Formula  Symmetry  System  Method  Result
cristobalite-like GeSe2  I-42d  C on Ge's site  DD-RSH-CAM  distance from the C atom to its nearest neighbour, Se (charge 0) 1.97 Å; displacement of the C atom from the lattice site (charge 0) 0.03 Å; distance from the C atom to its nearest neighbour, Se (charge -2) 1.97 Å; displacement of the C atom from the lattice site (charge -2) 0.03 Å
2H-MoSe₂  -  point defect C_Mo  DD-RSH-CAM  distance from the C atom to its nearest neighbour, Se (charge -2) 1.97 Å; displacement of the C atom from the lattice site (charge -2) 0.82 Å